- Fe6CoAl in P4/mmm, #123: SevenNet-l3i5 (machine-learned potential) softest optical mode frequency at q = 0 (negative if unstable) 83.49 1/cm
- LiYRhSb in F-43m: DFT (PBEsol) softest optical mode frequency at q = 0 (negative if unstable) 136.8 1/cm
- Ag2Cu4Al in R3m, #160: PET-OMat-S (machine-learned potential) softest optical mode frequency at q = 0 (negative if unstable) 39.03 1/cm
- CoCuIn in I4mm, #107: HSE06 hybrid DFT softest optical mode frequency at q = 0 (negative if unstable) 154.4 1/cm
- Ba2CoLiN in P4/mmm, #123: DFT (PBEsol) softest optical mode frequency at q = 0 (negative if unstable) 20.69 1/cm
- MnPt4Co5 in P4/m, #83: SevenNet-0 (machine-learned potential) softest optical mode frequency at q = 0 (negative if unstable) 53.46 1/cm
- Ga2PAs in P-4m2, #115, lattice parameters set to In2PAs values: PET-OMAD-S+D3(BJ) (machine-learned potential) softest optical mode frequency at q = 0 (negative if unstable) 93.71 1/cm
- Mo3IrN in Pm-3m, #221: r2SCAN meta-GGA softest optical mode frequency at q = 0 (negative if unstable) -105.6 1/cm
- Sc3Cu2Li in P4/mmm: PET-OMAD-S (machine-learned potential) softest optical mode frequency at q = 0 (negative if unstable) 85.13 1/cm
- Na2H4ScO4Cl in P4/nmm, on the lattice of Na2H4AlO4Cl: DFT (PBEsol) softest optical mode frequency at q = 0 (negative if unstable) 77.60 1/cm, mean high-frequency relative permittivity 2.679, n_avg (long-wavelength limit, mean over directions) 1.637, birefringence Δn (ne − no) -0.032
- Ge4SeTe3 in Pm, #6: DFT-LDA softest optical mode frequency at q = 0 (negative if unstable) 52.36 1/cm
- Fe6GaCd in P4/mmm, #123: PET-OMat-S (machine-learned potential) softest optical mode frequency at q = 0 (negative if unstable) 117.5 1/cm